Relaxed structures from a DFT study of these cases:
- atomic B on the N-terminated ε-TaN(10-11) surface; 1.2 B atoms/nm²
- subsurface interstitial B under the N-terminated ε-TaN(10-11) surface; 1.2 B atoms/nm²
- inward diffusion of B at the N-terminated ε-TaN(10-11) surface; 1.2 B atoms/nm²
- outward diffusion of B at the N-terminated ε-TaN(10-11) surface; 1.2 B atoms/nm²
- the transition state for diffusion of B into the N-terminated ε-TaN(10-11) surface; 1.2 B atoms/nm²

They can include metastable forms, forms that only their symmetry keeps from distorting, and reference structures, such as a clean host or a free molecule. Many lattices were held, and may come from another functional. Learned potentials proposed many of the starting structures, and made any amorphous part.

A slab (1 B, 45 N and 45 Ta atoms), relaxed in rev-vdW-DF2 with the first 33 atoms held:
91
Lattice="9.488 0 0 -3.4012 8.8574 0 0 0 25.2" pbc="T T F"
N 0.359 2.33 5.5
N 5.551 5.282 5.5
N 1.255 8.235 5.5
Ta 6.535 0.306 6.053
Ta 2.239 3.258 6.053
Ta -2.057 6.211 6.053
Ta 0.359 0.523 6.462
N 7.238 2.316 6.462
Ta 5.551 3.475 6.462
N 2.942 5.268 6.462
Ta 1.254 6.428 6.462
N -1.355 8.221 6.462
Ta 3.671 0.74 6.87
Ta -0.625 3.692 6.87
Ta 4.566 6.645 6.87
N 3.864 2.828 7.423
N -0.433 5.78 7.423
N 4.759 8.732 7.423
N 5.551 0.68 7.949
N 1.254 3.633 7.949
N 6.446 6.585 7.949
Ta 7.431 1.608 8.502
Ta 3.134 4.561 8.502
Ta -1.162 7.513 8.502
N 2.942 0.666 8.91
Ta 1.254 1.825 8.91
N -1.355 3.619 8.91
Ta 6.446 4.778 8.91
N 3.837 6.571 8.91
Ta 2.15 7.73 8.91
Ta 4.566 2.043 9.318
Ta 0.27 4.995 9.318
Ta 5.462 7.948 9.318
N -0.429 1.18 9.878
N 4.763 4.132 9.876
N 0.466 7.083 9.879
N 6.447 1.983 10.405
N 2.147 4.928 10.408
N -2.146 7.886 10.405
Ta 4.026 5.863 10.947
Ta -0.265 8.821 10.948
Ta 8.329 2.918 10.957
Ta 6.446 0.177 11.355
N 3.839 1.977 11.362
Ta 2.149 3.126 11.37
N -0.455 4.92 11.38
Ta -2.137 6.082 11.362
N 4.728 7.876 11.356
Ta 0.271 0.395 11.772
Ta 5.47 3.356 11.774
Ta 1.164 6.295 11.779
N 0.466 2.485 12.339
N 5.662 5.445 12.316
N 1.359 8.387 12.32
N 2.156 0.343 12.85
N 7.347 3.304 12.857
N 3.045 6.223 12.851
Ta 4.042 1.272 13.404
Ta 4.922 7.166 13.391
Ta -0.262 4.215 13.45
N 9.024 0.318 13.795
Ta 7.353 1.487 13.799
N 4.744 3.284 13.807
Ta 3.039 4.417 13.83
N 0.448 6.205 13.83
Ta -1.222 7.393 13.818
Ta 1.169 1.686 14.232
Ta 6.359 4.675 14.238
Ta 2.058 7.591 14.219
N 5.667 0.838 14.742
N 6.551 6.769 14.742
N 1.346 3.758 14.808
N 3.076 1.617 15.246
N 3.911 7.488 15.255
N -1.268 4.582 15.352
Ta 5.706 8.505 15.831
Ta 4.957 2.65 15.876
Ta 0.683 5.573 15.93
Ta 8.132 2.721 16.249
Ta -0.306 8.642 16.209
N 5.651 4.659 16.297
Ta 3.893 5.661 16.252
N 1.409 7.535 16.311
N 0.384 1.617 16.405
Ta 6.358 0.13 16.545
Ta 2.164 3.01 16.619
Ta -2.241 6.138 16.555
N 6.5 2.055 17.122
N 2.261 4.935 17.155
N -2.158 8.18 17.221
B 1.307 0.777 17.25

A slab (1 B, 45 N and 45 Ta atoms), relaxed in rev-vdW-DF2 with the first 33 atoms held:
91
Lattice="9.488 0 0 -3.4012 8.8574 0 0 0 25.2" pbc="T T F"
N 0.359 2.33 5.5
N 5.551 5.282 5.5
N 1.255 8.235 5.5
Ta 6.535 0.306 6.053
Ta 2.239 3.258 6.053
Ta -2.057 6.211 6.053
Ta 0.359 0.523 6.462
N 7.238 2.316 6.462
Ta 5.551 3.475 6.462
N 2.942 5.268 6.462
Ta 1.254 6.428 6.462
N -1.355 8.221 6.462
Ta 3.671 0.74 6.87
Ta -0.625 3.692 6.87
Ta 4.566 6.645 6.87
N 3.864 2.828 7.423
N -0.433 5.78 7.423
N 4.759 8.732 7.423
N 5.551 0.68 7.949
N 1.254 3.633 7.949
N 6.446 6.585 7.949
Ta 7.431 1.608 8.502
Ta 3.134 4.561 8.502
Ta -1.162 7.513 8.502
N 2.942 0.666 8.91
Ta 1.254 1.825 8.91
N -1.355 3.619 8.91
Ta 6.446 4.778 8.91
N 3.837 6.571 8.91
Ta 2.15 7.73 8.91
Ta 4.566 2.043 9.318
Ta 0.27 4.995 9.318
Ta 5.462 7.948 9.318
N -0.427 1.177 9.88
N 4.765 4.13 9.877
N 0.463 7.088 9.877
N 6.444 1.979 10.405
N 2.151 4.931 10.399
N -2.147 7.886 10.413
Ta 8.326 2.911 10.949
Ta 4.034 5.866 10.945
Ta -0.27 8.826 10.962
Ta 6.444 0.175 11.36
N 3.835 1.973 11.376
Ta 2.15 3.127 11.359
N -0.454 4.917 11.363
Ta -2.133 6.085 11.367
N 4.733 7.879 11.362
Ta 0.277 0.396 11.786
Ta 5.462 3.348 11.779
Ta 1.168 6.296 11.763
N 0.468 2.483 12.322
N 5.664 5.442 12.319
N 1.348 8.4 12.316
N 7.342 3.285 12.848
N 3.052 6.241 12.836
N 2.159 0.333 12.901
Ta 4.023 1.282 13.44
Ta -0.268 4.207 13.41
Ta 4.93 7.166 13.402
N 9.025 0.317 13.809
Ta 7.336 1.473 13.806
N 4.739 3.274 13.812
Ta 3.049 4.431 13.803
N 0.458 6.179 13.777
Ta -1.211 7.37 13.843
Ta 1.158 1.72 14.248
Ta 6.36 4.655 14.23
Ta 2.052 7.595 14.2
N 1.345 3.8 14.744
N 5.628 0.841 14.768
N 6.551 6.758 14.761
N 3.028 1.665 15.33
N -1.257 4.532 15.294
N 3.901 7.496 15.273
B -0.017 7.833 15.809
Ta 4.932 2.688 15.894
Ta 0.649 5.553 15.87
Ta 5.688 8.565 15.88
Ta 8.204 2.688 16.225
Ta 3.886 5.675 16.214
N 1.324 7.565 16.242
N 5.651 4.664 16.31
N 0.491 1.646 16.37
Ta -2.231 6.085 16.547
Ta 6.367 0.168 16.552
Ta 2.135 3.202 16.582
Ta 2.141 0.412 16.893
N 6.525 2.056 17.109
N 2.255 5.091 17.164
N -2.478 7.814 17.446

A slab (1 B, 45 N and 45 Ta atoms), relaxed in rev-vdW-DF2 with the first 33 atoms held:
91
Lattice="9.488 0 0 -3.4012 8.8574 0 0 0 25.2" pbc="T T F"
N 0.359 2.33 5.5
N 5.551 5.282 5.5
N 1.255 8.235 5.5
Ta 6.535 0.306 6.053
Ta 2.239 3.258 6.053
Ta -2.057 6.211 6.053
Ta 0.359 0.523 6.462
N 7.238 2.316 6.462
Ta 5.551 3.475 6.462
N 2.942 5.268 6.462
Ta 1.254 6.428 6.462
N -1.355 8.221 6.462
Ta 3.671 0.74 6.87
Ta -0.625 3.692 6.87
Ta 4.566 6.645 6.87
N 3.864 2.828 7.423
N -0.433 5.78 7.423
N 4.759 8.732 7.423
N 5.551 0.68 7.949
N 1.254 3.633 7.949
N 6.446 6.585 7.949
Ta 7.431 1.608 8.502
Ta 3.134 4.561 8.502
Ta -1.162 7.513 8.502
N 2.942 0.666 8.91
Ta 1.254 1.825 8.91
N -1.355 3.619 8.91
Ta 6.446 4.778 8.91
N 3.837 6.571 8.91
Ta 2.15 7.73 8.91
Ta 4.566 2.043 9.318
Ta 0.27 4.995 9.318
Ta 5.462 7.948 9.318
N -0.432 1.18 9.88
N 4.765 4.133 9.879
N 0.468 7.082 9.877
N 6.444 1.977 10.41
N 2.151 4.93 10.408
N -2.148 7.891 10.396
Ta -0.259 8.829 10.937
Ta 8.317 2.915 10.956
Ta 4.037 5.865 10.958
Ta 6.459 0.171 11.367
N 3.838 1.981 11.358
Ta 2.142 3.127 11.362
N -0.463 4.919 11.371
Ta -2.144 6.082 11.351
N 4.743 7.868 11.382
Ta 0.268 0.397 11.776
Ta 5.463 3.352 11.781
Ta 1.169 6.298 11.776
N 0.449 2.492 12.329
N 5.673 5.437 12.34
N 1.364 8.39 12.32
N 2.16 0.381 12.814
N 7.332 3.278 12.873
N 3.055 6.235 12.857
Ta 4.041 1.278 13.397
Ta -0.303 4.213 13.438
Ta 4.954 7.158 13.441
Ta -1.21 7.414 13.699
N 9.052 0.285 13.844
Ta 7.364 1.456 13.818
N 4.715 3.278 13.821
Ta 3.019 4.424 13.81
N 0.435 6.209 13.802
Ta 1.153 1.689 14.222
Ta 2.057 7.59 14.231
Ta 6.339 4.636 14.264
N 5.664 0.829 14.749
N 1.315 3.786 14.761
N 6.678 6.697 14.882
N 3.035 1.656 15.246
N 3.932 7.502 15.291
N -1.318 4.477 15.374
B -1.514 7.021 15.835
Ta 4.909 2.595 15.896
Ta 0.547 5.583 15.897
Ta 5.824 8.492 15.946
Ta 3.781 5.677 16.248
N 0.472 1.586 16.314
Ta 8.213 2.657 16.272
N 5.447 4.553 16.262
N 1.338 7.586 16.299
Ta -0.299 8.762 16.259
Ta 6.372 0.13 16.574
Ta 2.03 3.085 16.563
Ta 6.99 5.65 16.967
N 6.525 2.028 17.124
N 2.131 4.99 17.128
N -1.983 7.768 17.083

A slab (1 B, 45 N and 45 Ta atoms), relaxed in rev-vdW-DF2 with the first 33 atoms held:
91
Lattice="9.488 0 0 -3.4012 8.8574 0 0 0 25.2" pbc="T T F"
N 0.359 2.33 5.5
N 5.551 5.282 5.5
N 1.255 8.235 5.5
Ta 6.535 0.306 6.053
Ta 2.239 3.258 6.053
Ta -2.057 6.211 6.053
Ta 0.359 0.523 6.462
N 7.238 2.316 6.462
Ta 5.551 3.475 6.462
N 2.942 5.268 6.462
Ta 1.254 6.428 6.462
N -1.355 8.221 6.462
Ta 3.671 0.74 6.87
Ta -0.625 3.692 6.87
Ta 4.566 6.645 6.87
N 3.864 2.828 7.423
N -0.433 5.78 7.423
N 4.759 8.732 7.423
N 5.551 0.68 7.949
N 1.254 3.633 7.949
N 6.446 6.585 7.949
Ta 7.431 1.608 8.502
Ta 3.134 4.561 8.502
Ta -1.162 7.513 8.502
N 2.942 0.666 8.91
Ta 1.254 1.825 8.91
N -1.355 3.619 8.91
Ta 6.446 4.778 8.91
N 3.837 6.571 8.91
Ta 2.15 7.73 8.91
Ta 4.566 2.043 9.318
Ta 0.27 4.995 9.318
Ta 5.462 7.948 9.318
N -0.428 1.18 9.877
N 4.763 4.132 9.879
N 0.464 7.085 9.874
N 6.443 1.973 10.407
N 2.153 4.933 10.397
N -2.147 7.887 10.41
Ta 8.323 2.913 10.947
Ta 4.036 5.876 10.949
Ta -0.266 8.814 10.961
Ta 6.44 0.171 11.374
N 3.843 1.961 11.369
Ta 2.162 3.129 11.354
N -0.465 4.922 11.359
Ta -2.142 6.086 11.368
N 4.733 7.886 11.368
Ta 0.274 0.403 11.778
Ta 5.467 3.351 11.775
Ta 1.176 6.294 11.757
N 0.46 2.495 12.307
N 5.659 5.453 12.332
N 1.361 8.373 12.358
N 7.324 3.283 12.847
N 3.058 6.266 12.844
N 2.152 0.324 12.872
Ta 4.033 1.26 13.428
Ta -0.33 4.2 13.408
Ta 4.924 7.193 13.425
Ta 3.127 4.429 13.749
N 9.023 0.341 13.813
Ta 7.325 1.477 13.818
N 4.777 3.25 13.816
N 0.468 6.147 13.79
Ta -1.221 7.38 13.86
Ta 1.15 1.74 14.207
Ta 6.351 4.674 14.25
Ta 2.043 7.565 14.282
N 1.396 3.878 14.69
N 5.639 0.826 14.788
N 6.554 6.774 14.768
B 1.193 5.383 14.912
N 3.016 1.673 15.262
N -1.302 4.575 15.321
N 3.911 7.51 15.329
Ta 4.923 2.661 15.892
Ta 5.807 8.569 15.885
Ta 8.2 2.765 16.237
N 0.446 1.727 16.256
N 5.61 4.655 16.299
Ta 3.893 5.66 16.255
Ta -0.53 8.74 16.285
Ta 6.401 0.217 16.611
Ta 2.103 3.146 16.561
Ta -2.252 6.07 16.618
N 1.307 7.789 16.601
Ta 0.708 5.949 16.934
N 6.535 2.098 17.136
N -2.153 8.019 17.141
N 2.357 4.93 17.432

A slab (1 B, 45 N and 45 Ta atoms), relaxed in rev-vdW-DF2 with the first 33 atoms held:
91
Lattice="9.488 0 0 -3.4012 8.8574 0 0 0 25.2" pbc="T T F"
N 0.359 2.33 5.5
N 5.551 5.282 5.5
N 1.255 8.235 5.5
Ta 6.535 0.306 6.053
Ta 2.239 3.258 6.053
Ta -2.057 6.211 6.053
Ta 0.359 0.523 6.462
N 7.238 2.316 6.462
Ta 5.551 3.475 6.462
N 2.942 5.268 6.462
Ta 1.254 6.428 6.462
N -1.355 8.221 6.462
Ta 3.671 0.74 6.87
Ta -0.625 3.692 6.87
Ta 4.566 6.645 6.87
N 3.864 2.828 7.423
N -0.433 5.78 7.423
N 4.759 8.732 7.423
N 5.551 0.68 7.949
N 1.254 3.633 7.949
N 6.446 6.585 7.949
Ta 7.431 1.608 8.502
Ta 3.134 4.561 8.502
Ta -1.162 7.513 8.502
N 2.942 0.666 8.91
Ta 1.254 1.825 8.91
N -1.355 3.619 8.91
Ta 6.446 4.778 8.91
N 3.837 6.571 8.91
Ta 2.15 7.73 8.91
Ta 4.566 2.043 9.318
Ta 0.27 4.995 9.318
Ta 5.462 7.948 9.318
N -0.428 1.18 9.88
N 4.763 4.13 9.878
N 0.465 7.086 9.873
N 6.447 1.985 10.406
N 2.151 4.931 10.401
N -2.148 7.879 10.41
Ta 4.034 5.868 10.948
Ta 8.329 2.919 10.955
Ta -0.271 8.816 10.952
Ta 6.451 0.182 11.359
N 3.832 1.97 11.366
Ta 2.149 3.128 11.362
N -0.455 4.929 11.359
Ta -2.145 6.073 11.364
N 4.734 7.88 11.365
Ta 0.274 0.39 11.779
Ta 5.462 3.349 11.781
Ta 1.176 6.306 11.764
N 0.467 2.473 12.321
N 5.656 5.443 12.322
N 1.362 8.396 12.311
N 3.054 6.248 12.835
N 2.15 0.296 12.866
N 7.348 3.295 12.856
Ta 4.019 1.259 13.413
Ta -0.227 4.22 13.425
Ta 4.917 7.181 13.417
N 9.023 0.318 13.812
Ta 7.339 1.485 13.815
N 4.726 3.26 13.818
Ta 3.057 4.44 13.808
N 0.484 6.226 13.798
Ta -1.253 7.333 13.845
Ta 1.152 1.686 14.232
Ta 2.073 7.619 14.205
Ta 6.327 4.646 14.253
N 5.644 0.846 14.762
N 1.383 3.786 14.78
N 6.483 6.75 14.784
N 3.026 1.578 15.267
N 3.926 7.533 15.294
B -1.222 4.624 15.383
Ta 4.904 2.623 15.902
Ta 0.749 5.6 15.87
Ta 5.827 8.556 15.897
Ta 3.851 5.677 16.234
Ta -0.446 8.606 16.225
N 0.464 1.687 16.319
Ta 8.138 2.588 16.348
N 5.55 4.619 16.292
N 1.332 7.583 16.279
Ta 6.338 0.118 16.57
Ta 2.136 3.042 16.565
Ta 7.12 5.993 16.625
N -0.853 4.559 16.893
N -2.078 7.937 17.124
N 6.43 1.992 17.183
N 2.26 4.919 17.174

A slab (1 B, 45 N and 45 Ta atoms), relaxed in rev-vdW-DF2 with the first 33 atoms held:
91
Lattice="9.488 0 0 -3.4012 8.8574 0 0 0 25.2" pbc="T T F"
N 0.359 2.33 5.5
N 5.551 5.282 5.5
N 1.255 8.235 5.5
Ta 6.535 0.306 6.053
Ta 2.239 3.258 6.053
Ta -2.057 6.211 6.053
Ta 0.359 0.523 6.462
N 7.238 2.316 6.462
Ta 5.551 3.475 6.462
N 2.942 5.268 6.462
Ta 1.254 6.428 6.462
N -1.355 8.221 6.462
Ta 3.671 0.74 6.87
Ta -0.625 3.692 6.87
Ta 4.566 6.645 6.87
N 3.864 2.828 7.423
N -0.433 5.78 7.423
N 4.759 8.732 7.423
N 5.551 0.68 7.949
N 1.254 3.633 7.949
N 6.446 6.585 7.949
Ta 7.431 1.608 8.502
Ta 3.134 4.561 8.502
Ta -1.162 7.513 8.502
N 2.942 0.666 8.91
Ta 1.254 1.825 8.91
N -1.355 3.619 8.91
Ta 6.446 4.778 8.91
N 3.837 6.571 8.91
Ta 2.15 7.73 8.91
Ta 4.566 2.043 9.318
Ta 0.27 4.995 9.318
Ta 5.462 7.948 9.318
N -0.432 1.178 9.885
N 4.758 4.136 9.883
N 0.472 7.087 9.896
N 6.444 2.019 10.39
N 2.14 4.93 10.419
N -2.142 7.881 10.414
Ta 8.329 2.925 10.954
Ta 4.019 5.861 10.961
Ta -0.264 8.826 10.963
Ta 6.519 0.19 11.217
N 3.833 1.97 11.379
Ta 2.142 3.123 11.376
N -0.463 4.927 11.378
Ta -2.149 6.08 11.375
N 4.745 7.86 11.369
Ta 0.265 0.385 11.787
Ta 5.435 3.373 11.784
Ta 1.167 6.288 11.802
N 0.447 2.478 12.343
N 5.641 5.449 12.341
N 1.42 8.412 12.418
N 2.117 0.318 12.863
N 7.334 3.325 12.853
N 3.03 6.212 12.882
B 5.885 0.273 13.248
Ta -0.283 4.207 13.445
Ta 3.867 1.316 13.467
Ta 4.88 7.151 13.463
N 9.024 0.296 13.837
N 4.727 3.253 13.833
Ta 3.033 4.402 13.845
N 0.384 6.153 13.838
Ta -1.265 7.365 13.841
Ta 7.466 1.573 13.851
Ta 1.117 1.686 14.273
Ta 6.328 4.655 14.251
Ta 1.971 7.366 14.426
N 5.649 0.741 14.694
N 1.327 3.766 14.808
N 6.522 6.742 14.786
N -1.3 4.542 15.328
N 3.917 7.467 15.35
N 3.002 1.587 15.355
Ta 4.916 2.62 15.908
Ta 5.818 8.521 15.943
Ta 0.582 5.531 15.993
N 0.408 1.647 16.348
Ta 8.167 2.713 16.291
N 5.601 4.595 16.32
Ta 3.848 5.614 16.292
Ta -0.434 8.58 16.281
N 1.302 7.538 16.449
Ta 6.353 0.107 16.589
Ta 2.037 3.061 16.614
Ta -2.253 6.018 16.601
N 6.492 2.008 17.126
N 2.188 4.947 17.195
N -2.098 7.923 17.16

A slab (1 B, 45 N and 45 Ta atoms), relaxed in rev-vdW-DF2 with the first 33 atoms held:
91
Lattice="9.488 0 0 -3.4012 8.8574 0 0 0 25.2" pbc="T T F"
N 0.359 2.33 5.5
N 5.551 5.282 5.5
N 1.255 8.235 5.5
Ta 6.535 0.306 6.053
Ta 2.239 3.258 6.053
Ta -2.057 6.211 6.053
Ta 0.359 0.523 6.462
N 7.238 2.316 6.462
Ta 5.551 3.475 6.462
N 2.942 5.268 6.462
Ta 1.254 6.428 6.462
N -1.355 8.221 6.462
Ta 3.671 0.74 6.87
Ta -0.625 3.692 6.87
Ta 4.566 6.645 6.87
N 3.864 2.828 7.423
N -0.433 5.78 7.423
N 4.759 8.732 7.423
N 5.551 0.68 7.949
N 1.254 3.633 7.949
N 6.446 6.585 7.949
Ta 7.431 1.608 8.502
Ta 3.134 4.561 8.502
Ta -1.162 7.513 8.502
N 2.942 0.666 8.91
Ta 1.254 1.825 8.91
N -1.355 3.619 8.91
Ta 6.446 4.778 8.91
N 3.837 6.571 8.91
Ta 2.15 7.73 8.91
Ta 4.566 2.043 9.318
Ta 0.27 4.995 9.318
Ta 5.462 7.948 9.318
N -0.428 1.182 9.878
N 4.767 4.142 9.868
N 0.465 7.087 9.882
N 6.471 1.959 10.376
N 2.138 4.942 10.42
N -2.161 7.898 10.411
Ta 8.36 2.933 10.955
Ta 4.025 5.862 10.987
Ta -0.284 8.818 10.952
N 3.852 1.918 11.308
Ta 2.119 3.101 11.298
Ta 6.434 0.178 11.375
N -0.46 4.95 11.384
Ta -2.148 6.103 11.375
N 4.714 7.883 11.375
Ta 5.6 3.343 11.708
Ta 0.251 0.421 11.795
Ta 1.153 6.333 11.807
N 5.655 5.48 12.334
N 1.33 8.431 12.344
N 0.464 2.524 12.359
B 3.689 3.705 12.623
N 2.123 0.388 12.869
N 7.349 3.341 12.877
N 3.01 6.333 12.91
Ta 3.994 1.307 13.415
Ta -0.31 4.27 13.466
Ta 4.886 7.225 13.454
N 8.993 0.364 13.839
Ta 7.315 1.529 13.83
N 4.618 3.429 13.751
Ta -1.27 7.442 13.838
N 0.412 6.27 13.865
Ta 2.835 4.687 14.163
Ta 6.318 4.735 14.249
Ta 1.097 1.736 14.286
Ta 2.011 7.685 14.268
N 5.594 0.938 14.772
N 6.515 6.813 14.785
N 1.197 3.815 14.907
N 2.978 1.703 15.299
N -1.327 4.629 15.339
N 3.885 7.601 15.358
Ta 4.85 2.748 15.904
Ta 5.785 8.614 15.938
Ta 0.562 5.686 15.983
N 0.364 1.719 16.346
Ta 8.116 2.772 16.254
N 5.542 4.737 16.323
N 1.265 7.668 16.345
Ta -0.472 8.711 16.258
Ta 3.814 5.793 16.406
Ta 6.302 0.242 16.581
Ta -2.289 6.116 16.597
Ta 1.996 3.146 16.674
N 6.437 2.154 17.122
N 2.122 5.051 17.246
N -2.116 8.016 17.153

A slab (1 B, 45 N and 45 Ta atoms), relaxed in rev-vdW-DF2 with the first 33 atoms held:
91
Lattice="9.488 0 0 -3.4012 8.8574 0 0 0 25.2" pbc="T T F"
N 0.359 2.33 5.5
N 5.551 5.282 5.5
N 1.255 8.235 5.5
Ta 6.535 0.306 6.053
Ta 2.239 3.258 6.053
Ta -2.057 6.211 6.053
Ta 0.359 0.523 6.462
N 7.238 2.316 6.462
Ta 5.551 3.475 6.462
N 2.942 5.268 6.462
Ta 1.254 6.428 6.462
N -1.355 8.221 6.462
Ta 3.671 0.74 6.87
Ta -0.625 3.692 6.87
Ta 4.566 6.645 6.87
N 3.864 2.828 7.423
N -0.433 5.78 7.423
N 4.759 8.732 7.423
N 5.551 0.68 7.949
N 1.254 3.633 7.949
N 6.446 6.585 7.949
Ta 7.431 1.608 8.502
Ta 3.134 4.561 8.502
Ta -1.162 7.513 8.502
N 2.942 0.666 8.91
Ta 1.254 1.825 8.91
N -1.355 3.619 8.91
Ta 6.446 4.778 8.91
N 3.837 6.571 8.91
Ta 2.15 7.73 8.91
Ta 4.566 2.043 9.318
Ta 0.27 4.995 9.318
Ta 5.462 7.948 9.318
N -0.428 1.16 9.881
N 4.766 4.117 9.911
N 0.476 7.079 9.884
N 6.444 1.966 10.424
N 2.166 5.019 10.354
N -2.125 7.865 10.414
Ta 8.343 2.898 10.96
Ta 4.079 5.876 10.956
Ta -0.24 8.787 10.973
Ta 1.995 3.191 11.133
Ta 6.495 0.154 11.381
N -0.417 4.904 11.38
Ta -2.108 6.058 11.376
N 4.778 7.861 11.39
N 3.791 1.972 11.49
Ta 0.319 0.379 11.787
Ta 5.534 3.323 11.83
Ta 1.212 6.286 11.792
N 0.478 2.461 12.319
N 1.431 8.326 12.346
N 5.703 5.41 12.353
B 3.211 2.7 12.666
N 2.232 0.272 12.879
N 7.405 3.264 12.879
N 3.128 6.199 12.876
Ta -0.195 4.184 13.439
Ta 5.009 7.145 13.45
Ta 4.206 1.066 13.575
N 9.137 0.298 13.838
Ta 7.453 1.448 13.846
N 0.529 6.171 13.844
Ta -1.151 7.333 13.842
N 4.895 3.216 13.944
Ta 3.177 4.444 13.932
Ta 1.302 1.674 14.216
Ta 6.45 4.624 14.28
Ta 2.173 7.519 14.291
N 1.454 3.765 14.789
N 6.644 6.714 14.795
N 5.817 0.77 14.868
N -1.162 4.523 15.334
N 3.16 1.529 15.387
N 4.053 7.458 15.35
Ta 0.745 5.547 15.943
Ta 5.958 8.519 15.911
Ta 5.074 2.599 15.983
N 0.553 1.64 16.273
Ta 8.301 2.671 16.255
Ta 3.995 5.631 16.322
N 1.459 7.514 16.347
Ta -0.292 8.538 16.289
N 5.736 4.593 16.356
Ta 6.518 0.074 16.645
Ta 2.185 3.045 16.597
Ta -2.112 6.007 16.598
N 6.671 1.979 17.182
N 2.321 4.938 17.174
N -1.968 7.909 17.155

A slab (1 B, 45 N and 45 Ta atoms), relaxed in rev-vdW-DF2 with the first 33 atoms held:
91
Lattice="9.488 0 0 -3.4012 8.8574 0 0 0 25.2" pbc="T T F"
N 0.359 2.33 5.5
N 5.551 5.282 5.5
N 1.255 8.235 5.5
Ta 6.535 0.306 6.053
Ta 2.239 3.258 6.053
Ta -2.057 6.211 6.053
Ta 0.359 0.523 6.462
N 7.238 2.316 6.462
Ta 5.551 3.475 6.462
N 2.942 5.268 6.462
Ta 1.254 6.428 6.462
N -1.355 8.221 6.462
Ta 3.671 0.74 6.87
Ta -0.625 3.692 6.87
Ta 4.566 6.645 6.87
N 3.864 2.828 7.423
N -0.433 5.78 7.423
N 4.759 8.732 7.423
N 5.551 0.68 7.949
N 1.254 3.633 7.949
N 6.446 6.585 7.949
Ta 7.431 1.608 8.502
Ta 3.134 4.561 8.502
Ta -1.162 7.513 8.502
N 2.942 0.666 8.91
Ta 1.254 1.825 8.91
N -1.355 3.619 8.91
Ta 6.446 4.778 8.91
N 3.837 6.571 8.91
Ta 2.15 7.73 8.91
Ta 4.566 2.043 9.318
Ta 0.27 4.995 9.318
Ta 5.462 7.948 9.318
N -0.428 1.176 9.881
N 4.763 4.136 9.885
N 0.468 7.067 9.876
N 6.443 2.008 10.394
N 2.154 4.929 10.415
N -2.126 7.859 10.384
Ta 8.351 2.925 10.945
Ta -0.233 8.807 10.946
Ta 4.023 5.862 10.974
Ta 6.307 0.21 11.282
N 3.853 1.962 11.38
Ta 2.162 3.123 11.37
N -0.455 4.917 11.38
Ta -2.137 6.068 11.38
N 4.735 7.929 11.474
Ta 0.451 0.408 11.712
Ta 5.464 3.346 11.788
Ta 1.165 6.29 11.793
N 0.469 2.487 12.334
N 5.665 5.395 12.334
N 1.344 8.378 12.356
B 7.946 0.08 12.624
N 2.187 0.332 12.878
N 7.352 3.303 12.864
N 3.041 6.219 12.88
Ta 4.026 1.256 13.453
Ta -0.261 4.217 13.451
Ta 4.96 6.97 13.543
N 8.962 0.277 13.748
N 4.752 3.243 13.846
Ta 3.061 4.405 13.838
N 0.441 6.21 13.839
Ta -1.239 7.366 13.836
Ta 7.253 1.598 13.942
Ta 1.154 1.691 14.24
Ta 6.38 4.614 14.284
Ta 2.052 7.566 14.28
N 5.617 0.817 14.824
N 1.364 3.773 14.783
N 6.581 6.715 14.833
N 3.021 1.592 15.321
N 3.929 7.48 15.341
N -1.238 4.544 15.355
Ta 0.655 5.582 15.925
Ta 5.833 8.528 15.931
Ta 4.932 2.632 15.95
N 0.417 1.654 16.303
Ta 8.176 2.704 16.316
N 5.637 4.6 16.348
Ta 3.888 5.628 16.277
N 1.322 7.566 16.324
Ta -0.415 8.603 16.255
Ta 6.375 0.12 16.621
Ta 2.069 3.065 16.588
Ta -2.205 6.027 16.621
N 6.507 2.014 17.19
N 2.223 4.967 17.153
N -2.07 7.94 17.151

A slab (1 B, 45 N and 45 Ta atoms), relaxed in rev-vdW-DF2 with the first 33 atoms held:
91
Lattice="9.488 0 0 -3.4012 8.8574 0 0 0 25.2" pbc="T T F"
N 0.359 2.33 5.5
N 5.551 5.282 5.5
N 1.255 8.235 5.5
Ta 6.535 0.306 6.053
Ta 2.239 3.258 6.053
Ta -2.057 6.211 6.053
Ta 0.359 0.523 6.462
N 7.238 2.316 6.462
Ta 5.551 3.475 6.462
N 2.942 5.268 6.462
Ta 1.254 6.428 6.462
N -1.355 8.221 6.462
Ta 3.671 0.74 6.87
Ta -0.625 3.692 6.87
Ta 4.566 6.645 6.87
N 3.864 2.828 7.423
N -0.433 5.78 7.423
N 4.759 8.732 7.423
N 5.551 0.68 7.949
N 1.254 3.633 7.949
N 6.446 6.585 7.949
Ta 7.431 1.608 8.502
Ta 3.134 4.561 8.502
Ta -1.162 7.513 8.502
N 2.942 0.666 8.91
Ta 1.254 1.825 8.91
N -1.355 3.619 8.91
Ta 6.446 4.778 8.91
N 3.837 6.571 8.91
Ta 2.15 7.73 8.91
Ta 4.566 2.043 9.318
Ta 0.27 4.995 9.318
Ta 5.462 7.948 9.318
N -0.428 1.18 9.878
N 4.764 4.126 9.881
N 0.464 7.085 9.876
N 6.444 1.98 10.408
N 2.149 4.936 10.402
N -2.147 7.883 10.405
Ta 4.032 5.864 10.941
Ta 8.325 2.914 10.955
Ta -0.269 8.823 10.951
Ta 6.449 0.175 11.359
N 3.834 1.975 11.376
Ta 2.155 3.135 11.371
N -0.46 4.921 11.37
Ta -2.145 6.078 11.364
N 4.738 7.877 11.356
Ta 0.277 0.397 11.772
Ta 5.462 3.345 11.789
Ta 1.162 6.299 11.767
N 0.469 2.488 12.326
N 5.664 5.425 12.334
N 1.351 8.396 12.316
N 3.045 6.261 12.794
N 2.153 0.332 12.854
N 7.343 3.285 12.867
Ta 4.022 1.271 13.427
Ta -0.259 4.214 13.426
Ta 4.936 7.169 13.388
N 9.036 0.306 13.814
Ta 7.344 1.466 13.812
N 4.729 3.282 13.849
Ta 3.059 4.476 13.835
N 0.441 6.204 13.822
Ta -1.243 7.372 13.813
Ta 1.155 1.691 14.23
Ta 2.035 7.592 14.199
Ta 6.37 4.631 14.261
N 5.65 0.805 14.756
N 1.371 3.789 14.795
N 6.548 6.724 14.777
N 3.93 7.505 15.23
N 3.037 1.595 15.325
N -1.237 4.541 15.285
B 3.691 6.078 15.35
Ta 4.954 2.586 15.919
Ta 0.638 5.563 15.944
Ta 5.858 8.528 15.898
Ta 8.143 2.692 16.233
Ta -0.402 8.595 16.23
N 0.393 1.643 16.282
N 1.323 7.54 16.273
N 5.784 4.528 16.388
Ta 6.372 0.081 16.564
Ta 2.012 2.998 16.576
Ta -2.176 6.019 16.585
N 6.524 1.948 17.148
N -2.063 7.931 17.12
Ta 4.013 5.028 17.229
N 2.049 4.863 17.341
